Calculated properties

At the HSE06 level, Ru2NiAl3 (space group P4/mmm) shows a density of electronic states g(E) within roughly 0.2 eV on either side of the Fermi level of 0.324 states/eV per atom.

At the r2SCAN level, the (010) surface of monoclinic ruthenium rhodium telluride RuRhTe4 (space group No. 14) (12.8 Å thick) shows a density of electronic states g(E) within roughly 0.2 eV on either side of the Fermi level of 0.449 states/eV per atom.

According to rMS-RPBEl, Cd substituting for In (site 2 of 2) in Sc3In2Al3N8 (space group R3m) (25% Cd) (remark: doubtful) has a calculated largest energy gap near the Fermi level of 0.266 eV.

At the LDA level, cubic magnesium gold antimonide MgAuSb (space group No. 216) (remark: doubtful: it includes the strain energy of another functional's geometry) shows an E_f of -0.47 eV/atom.

At the PBEsol level, a V_Ti^0 center in triclinic Ti-Ta-Nb compound TiTaNb3 (space group No. 2) (supercell size: 30 atoms) shows a density of electronic states g(E) within roughly 0.4 eV on either side of the Fermi level of 1.392 states/eV per atom.

At the PBEsol+DMFT level, orthorhombic GeCu2O4 (space group No. 70) shows a maximum PM-phase persistent d-shell moment of 0.857 μ_B and a largest instantaneous d-shell magnetic moment of 0.940 μ_B.

According to BLYP, Ag substituting for Si in SiC2N4 (space group Pn-3m) (1 in 4) has a net spin magnetisation per cell of 0.935 μ_B and a highest spin magnetic moment among all atomic sites of 0.101 μ_B.

At the rVV10 level, a Sb_Te center (site 2 of 2) in monoclinic Pt3SSe3Te2 (space group No. 8) (1 out of 12) shows an energy of substitution of -0.08 eV.